We ran PBEsol on HSE06 geometries on an In–S defect pair (InGe–SGe) in Ge-I (at the measured lattice, charge 0, spin 1/2, about C3v symmetry, nucleus: Ge with 3 Ge at 2.45 Å and 1 S at 2.47 Å, with the most spin, mean of 3 alike) (remark: the cell is far too small for this state; sensitive to the k-mesh; the isotropic part lacks core polarization) and found that its isotropic ⁷³Ge hyperfine coupling a is -38.3 MHz and its axial ⁷³Ge hyperfine coupling b (A∥ = a + 2b) is -3.76 MHz.
We ran r2SCAN on an In atom (bonded to 6 O; 2.63 Å from the defect) at interstitial H (charge +1; as a hydroxyl; nearest metals In at 2.5 Å, Ga at 2.6 Å, Zn at 2.6 Å, In at 2.6 Å and In at 2.7 Å) in amorphous 3:1:1 indium-gallium-zinc oxide (remark: not checked against measurements; a learned potential made the glass; without the cell's charged background, about 0.2 eV higher per unit of positive charge; with the core hole its sign may differ) and found that its initial-state In 1s binding-energy shift (relative to its element's mean in the defect-free film) is -0.11 eV and its initial-state In 1s binding-energy shift (relative to the same atom without the defect) is 0.20 eV.
We ran r2SCAN on an O atom (neighbours Zn at 1.93 Å (which has 4 O), Zn at 1.97 Å (4 O), Zn at 2.14 Å (5 O), Zn at 2.24 Å (4 O); 2.74 Å from the defect) at interstitial H (charge -1; as H on metal; nearest metals Zn at 1.6 Å, Zn at 1.7 Å, Zn at 2.3 Å, Zn at 2.5 Å and Ga at 2.9 Å) in Ga-Zn-O in the amorphous phase (Ga:Zn at. ratio 1:2) (remark: such values missed their lab check; a learned potential made the glass; usually not the lowest form at this charge; the sign means little, as η is near 1) and found that its quadrupole coupling C_Q of ¹⁷O is 2.36 MHz and its field-gradient asymmetry η is 0.92.
When a P-for-Zn substitution (PZn) in ordered Mg0.125Zn0.875Se (F-43m) (an ordered alloy, on the 24g site with 4 Se neighbours at a mean 2.46 Å) is calculated with DD-RSH-CAM, the transition level above valence band (+1/0) is 2.03 eV, the transition level below conduction band (+1/0) is 1.18 eV, the transition level above valence band (0/-1) is 2.49 eV and the transition level below conduction band (0/-1) is 0.72 eV.
When a vanadium-for-Al substitution in wurtzite AlN (P63mc) (net spin 1 μB at charge +1 and 2 μB at charge 0) is calculated with DD-r²SCAN (remark: such values missed their lab check), the vertical emission energy if radiative (electron capture at charge +1) is 3.22 eV, the vertical photoionization energy (electron release from charge 0) is 4.96 eV, the vertical emission energy if radiative (hole capture at charge 0) is 1.69 eV and the vertical photoionization energy (hole release from charge +1) is 3.43 eV.
When an additional O atom in a-Ti38B25N37 (in one cell, at the most stable site, with nearby atoms Ti 1.98, Ti 2.00, Ti 2.04, Ti 2.15 Å away, without zero-point energy) is calculated with RPBE on rescaled r²SCAN geometries (remark: not checked against measurements; a site's energy may be too low, if the glass itself settled; a most stable site has a host atom moved to another place, and a lower one may have been missed; a learned potential made the glass), the solution energy at the most stable site (per atom, from triplet O2 gas) is -3.78 eV.
When a Nb–Zn defect pair (NbSn–ZnSn) in rutile SnO2 (charge 0, spin 1/2, about Cs symmetry, nucleus: Sn with 6 O at 2.01 to 2.14 Å, 2.14 Å from the atom with the most spin) is calculated with r²SCAN on HSE06 geometries, the net spin on the atom (in its Voronoi cell) is -0.007 electrons.
When a free-standing 0.63 nm diameter [110] nanowire of Ru2Al3 (I4/mmm) (10 atoms per repeat, as Al6Ru4) is calculated with RPBE on rescaled r²SCAN geometries (remark: this method missed its lab check on elements' work functions), the work function is 4.25 eV.
When the band of the skeletal bend at CH bonded to two C and Ru (mixed with the skeletal bend at Ru bonded to two C and 9 Ru; bend of CH bonded to two C and Ru; the higher in wavenumber of 2 such; one mode per cell) at the reacting site before the step C5H5* → C5H4* + H* (earlier: Cp is adsorbed alone) on clean Ru(0001) surface (1.0 nm² cell) is calculated with PBEsol (remark: such values missed their lab check in r2SCAN+rVV10), the harmonic wavenumber is 738 cm-1.
We ran DD-RSH-CAM on interstitial Ar in 3R-MoS2 (R3m) (remark: a lower state may be missing; this method missed its lab check) and found that its only stable charge is 0.00 e.
When the band of the bend of SiH bonded to three Si (the higher in wavenumber of 2 such; one mode per cell) at the reacting site after the step Si2H5* → SiH* + SiH4(g) (at two bonded surface atoms (Si-Si2H5 and Si-H)) on otherwise H-covered Si(110) (1.3 nm² cell) is calculated with rev-vdW-DF2 (remark: not checked against measurements; the product may have lower forms), the infrared intensity (per cell, field normal to the surface) is 0.3 km/mol.
When a Ti–H defect pair (Ti_{Hf}–H_{i}) in baddeleyite-type HfO2 (charge 0, C1 symmetry, local vibrational mode: the 2nd highest of 3, a bend or wag of H across its bond to O) is calculated with r2SCAN, the harmonic wavenumber is 950 cm-1 and the harmonic wavenumber (¹⁸O in place of ¹⁶O at an O 0.98 Å from the defect's H) is 948 cm-1.
When an Ir-for-Ti substitution (IrTi) in rutile (TiO2) (net spin 2 μB at charge +1 and 1 μB at charge 0) is calculated with DD-r²SCAN (remark: depends on the cell's size), the transition level above valence band (+1/0) is 1.61 eV and the transition level below conduction band (+1/0) is 1.87 eV.
When the reaction Hf(OCH3)3* + F* + CH3OH(g) → Hf(OCH3)4* + HF(g) at a top Hf atom (originally bonded to 6 F; already out on the surface, 6.3 Å from its lattice site) on HfO2(-111) (monoclinic, fluorinated surface, 18.3 F/nm²) (in a rebuilt form of the surface, 1.31 nm² cell) is calculated with HSE06-D3(BJ)//r²SCAN+rVV10 (remark: not checked against measurements; includes a rearrangement of the surface; the surface has many rebuilt forms, and lower ones may exist; the surface is metastable, as it has a lower form), the reaction energy of the ligand's uptake is 0.19 eV.
We ran PBEsol ΔSCF on HSE06 geometries on a Si atom (bonded to 4 O at 1.60 to 1.63 Å; bonded to the added O; 1.7 Å into the amorphous SiO2 from the SiO2/HfO2 interface nearest the channel's upper face) at interstitial O (charge -2; 3.1 Å into the amorphous SiO2 from the SiO2/HfO2 interface nearest the channel's upper face) in a stack of HfO2/SiO2/Si(001) (remark: atoms' shifts narrowly missed their lab check; one small model of the interface; includes a wider rearrangement of the stack; atoms move off their sites; the frozen core made Si's shifts 12% too large in test molecules; includes this model's interface dipole) and found that its core-level Si 2p binding-energy shift (relative to the mean line inside the Si without the defect) is 2.58 eV, its initial-state part of the Si 2p shift (relative to the mean line inside the Si without the defect) is 0.51 eV and its final-state (screening) part of the Si 2p shift (relative to the mean line inside the Si without the defect) is 2.07 eV.
We ran r2SCAN on the 12 O atoms (those within 4 Å of the defect) at an O vacancy holding one H (charge -1; as H on metal; the missing O was bonded to 1 In and 2 Ga; nearest metals In at 1.9 Å, Ga at 2.0 Å, Ga at 2.8 Å, Ga at 3.5 Å and Ga at 3.6 Å) in amorphous In-Ga oxide (In:Ga = 1:5) (remark: not checked against measurements; a learned potential made the glass; it may ionize in a larger cell; metals trap two of the electrons, and in HSE06 such forms are almost never as stable as charge +1; without the cell's charged background, about 0.2 eV higher per unit of positive charge) and found that its mean initial-state O 1s binding-energy shift (relative to the same atoms without the defect) is -0.16 eV.
We ran PBEsol on r²SCAN geometries on Zn substituting for Zr in amorphous Zr41Si11N48 (mean over sites) (remark: not checked against measurements; a learned potential made the glass; some hops don't start from their lowest state; some hops differ from the host atom's; only 2 sites gave a value; sites were chosen for an easy hop of the host's atom) and found that its binding energy to a neighbouring Zr vacancy (positive if they attract) is -0.61 eV.
We ran r²SCAN+rVV10 on the etch reaction MgF2(s) + CH3SH(g) → MgF(SCH3)(g) + HF(g) of bulk solid phase of MgF2 (P42/mnm) and found that its overall reaction energy per atom removed is 5.08 eV.
We ran RPBE-D3//r²SCAN+rVV10 on EtOH adsorbed on bare monoclinic ZrO2(001) (coverage 0.93 per nm², reacted: split into C2H5O (on Zr) and H (on O), 1 O-H bond opened) (remark: the surface is metastable, as it has a lower form; other products may be lower) and found that its reactive adsorption energy from the gas (negative if exothermic) is -2.17 eV.
When the fourth transition state in the aqueous cleavage of the Si-Si bond of SiH2(NH2)-SiH3 (a cluster model of silicon-rich nitride) by F⁻ (3 further explicit waters, etchant at 1 mol/L, associative path; at this point: Si-Si breaks) is calculated with ωB97M-V/SMD//B3LYP-D4, the Si-Si Wiberg bond order (bond to the leaving group) is 0.31, the intrinsic atomic orbital charge on the central Si is 1.22 e and the intrinsic atomic orbital charge on the leaving Si is -0.21 e.
When a Sn–vacancy defect pair (SnGa–VO) in β-Ga2O3 (C2/m) (on the Ga site with 6 O neighbours at a mean 2.00 Å and the O site with 4 Ga neighbours at a mean 2.01 Å, net spin 1 μB at charge +2 and 0 μB at charge +1, in a metastable form at charge +2 and +1) is calculated with HISS (remark: one charge is never the lowest (negative U); the pair isn't bound at some charges; the host also self-traps holes; such values missed their lab check), the vertical emission energy if radiative (hole capture at charge +1) is 1.74 eV and the vertical photoionization energy (hole release from charge +2) is 4.54 eV.
When a Zn atom (neighbours O at 1.92, 1.95 and 2.16 Å; H at 1.58 Å; nearest metal Ga at 2.84 Å; 1.58 Å from the defect) at an O vacancy holding one H (charge -1; as H on metal; the missing O was bonded to 2 Ga and 1 Zn; nearest metals Ga at 1.5 Å, Ga at 1.5 Å, Zn at 2.0 Å, Zn at 3.8 Å and In at 3.8 Å) in amorphous InGaZnO4 (a-InGaZnO4) is calculated with HSE06 ΔSCF on r²SCAN geometries (remark: not checked against measurements; a learned potential made the glass; metals trap two of the electrons, and in HSE06 such forms are almost never as stable as charge +1; without the cell's charged background, about 0.2 eV higher per unit of positive charge), the core-level Zn 2p binding-energy shift (relative to its element's mean in the defect-free film) is 0.07 eV.
We ran PBEsol on HSE06 geometries on interstitial H (charge -1; 7.9 Å into the Si0.5Ge0.5 from the interface; nearest its centre are H at 0.0 Å, Si at 1.6 Å and Si at 2.4 Å) in a stack of SiO2 on the (001) surface of Si0.5Ge0.5 constrained in plane to the silicon lattice (remark: atoms' shifts narrowly missed their lab check; one small model of the interface; the alloy is an ordered stand-in) and found that its initial-state Si 2p binding-energy shift caused by the defect (one atom 2.7 Å from the defect's centre) is -0.40 eV, its initial-state Si 2p binding-energy shift caused by the defect (one atom 2.8 Å from the defect's centre) is -0.22 eV, its initial-state Ge 2p binding-energy shift caused by the defect (one atom 2.9 Å from the defect's centre) is -0.24 eV, its initial-state Si 2p binding-energy shift caused by the defect (one atom 2.9 Å from the defect's centre) is -0.21 eV, its initial-state Ge 2p binding-energy shift caused by the defect (one atom 4.2 Å from the defect's centre) is -0.59 eV and its initial-state Ge 2p binding-energy shift caused by the defect (mean over 2 atoms 4.4 Å from the defect's centre) is -0.21 eV.
When hydrogen at the Σ5 [001](310) symmetrical tilt grain boundary in fcc aluminum (interstitial, 0.99 solute atoms per nm²) is calculated with PBEsol + Landauer transport (remark: the same calculation in r2SCAN missed its lab check on pure metals' clean boundaries; may not be converged), the specific resistance added to the clean boundary's is 0.007 fΩ m², the specific resistance is 0.325 fΩ m², the mean electron reflection probability is 33.0 % and the Landauer conductance per area is 1.016 ×10¹⁵ S/m².
When the Cl–vacancy complex in Nb (Im-3m) is calculated with r²SCAN+rVV10 on rescaled r²SCAN geometries (remark: not checked against measurements), the log10 of the vacancies per host atom needed to trap half of the Cl (100 °C) is -37.6, the log10 of the vacancies per host atom needed to trap half of the Cl (400 °C) is -21.3 and the log10 of the vacancies per host atom needed to trap half of the Cl (800 °C) is -13.8.
We ran PBEsol on an In-vacancy complex (InC–VC) in cubic diamond (C) (in the lowest form on its migration path) (remark: depends on the cell's size; the same calculation in r2SCAN missed its lab check) and found that its relaxation volume (charge -2, Fermi level at the valence band top) is 10.8 Å³ and its relaxation volume (charge -2, Fermi level at the conduction band bottom) is 9.2 Å³.
We ran PBEsol on the band of the bend of CH bonded to two C and two Mo (mixed with the C-C stretch of CH bonded to two C and two Mo; the 3rd highest in wavenumber of 7 such; 2 modes per cell) at the reacting site before the step C5H5* + H* → CpH (earlier: CpH dissociates at a bond to H) on clean Mo(110) surface (1.1 nm² cell) (remark: such values missed their lab check in r2SCAN+rVV10) and found that its harmonic wavenumber (intensity-weighted mean) is 1187 cm-1.
We ran harmonic transition-state theory on RPBE//rev-vdW-DF2 on the reaction Ir(EtCp)(chd)* → Ir(cyclo[CH2CHCHCHCHCH])(EtCp)* + H* on Ir(111) precovered with 3.7 NH per nm² (1.61 nm² cell, chd: 1,3-cyclohexadiene) (remark: the layer has a lower arrangement that the search missed; the search may have missed a lower arrangement of the layer; any barrier to entering the layer is left out; may be too fast, as any rise to the separated fragments isn't counted) and found that its log10 of the reaction probability per collision from the gas (300 °C, if the layer doesn't block it) is -17.8.
When the removal of one surface atom as Au(g) on Au(111) surface carrying 1.1 adsorbed chlorine atoms per nm², with no termination before adsorption (0.87 nm² cell) is calculated with rev-vdW-DF2//r²SCAN+rVV10 (remark: not checked against measurements; an upper bound), the removal energy (at the easiest site found, with any ligands taken from the surface) is 3.75 eV.
When the dissociation step *Rh(CH2CHCH2)(CO)2 → *Rh(CH2CHCH2)(CO) + *CO on O/Rh(211) with 7.5 O atoms per nm² already on the surface (1.07 nm² cell) is calculated with RPBE//rev-vdW-DF2 (remark: the layer rearranges into a higher form than its reference, and a lower one may exist; it binds differently on the clean surface), the energy of the transition state less that on the clean surface, both relative to the gas is 2.28 eV.
We ran r2SCAN on substitutional Cu on an Ni site at the coincidence interface between Pnma NiSi(010) and Ta-terminated WC-type TaN(0001) (one solute atom per 1.42 nm², matched at 5:19 surface cells, rotated by 7.4°, TaN strained by 3.5% and -3%) (remark: not checked against measurements; an idealized interface, with no sites tried inside the TaN; the host has moments that may be an artifact; the conductor would break within itself first) and found that its free-surface segregation energy from a substitutional site in bulk NiSi (negative if bound) (solute on the NiSi fracture surface) is -0.94 eV.
When an In atom (bonded to 5 O; 3.99 Å from the defect) at an O vacancy holding one H (charge -1; as H on metal; the missing O was bonded to 1 Ga and 2 Zn; nearest metals Zn at 1.6 Å, Ga at 1.6 Å, Zn at 2.6 Å, Zn at 2.7 Å and Zn at 3.4 Å) in amorphous 2:1:1 indium-gallium-zinc oxide is calculated with r2SCAN (remark: such values missed their lab check, which had only other elements; a learned potential made the glass; it may ionize in a larger cell; metals trap two of the electrons, and in HSE06 such forms are almost never as stable as charge +1), the quadrupole coupling C_Q of ¹¹⁵In is -154 MHz and the field-gradient asymmetry η is 0.60.